r²SCAN gives a Zn atom (bonded to 5 O; to 4 O without the defect; 3.25 Å from the defect) at an O vacancy holding one H (charge -1; as H on metal; the missing O was bonded to 1 In and 2 Ga; nearest metals Ga at 1.5 Å, Zn at 1.6 Å, Zn at 2.3 Å, Ga at 2.5 Å and Ga at 3.0 Å) in InGaZnO₄ (amorphous) (remark: not checked against measurements; a learned potential made the glass; metals trap two of the electrons, and in HSE06 such forms are almost never as stable as charge +1; without the cell's charged background, about 0.2 eV higher per unit of positive charge; with the core hole its sign may differ) an initial-state Zn 1s binding-energy shift (relative to its element's mean in the defect-free film) of -0.22 eV and an initial-state Zn 1s binding-energy shift (relative to the same atom without the defect) of -0.27 eV.